Simulation summary

Task: estimate the r2SCAN meta-GGA result for the (021) surface of CuGeAsS [Cc] (remark: may be polar).
Answer: specific surface energy 0.55 J m-2

Task: estimate the RPBE result for the (10-10) surface of EuZn5 [P6/mmm].
Answer: adsorption energy of intact NH₃ (RPBE) -0.53 eV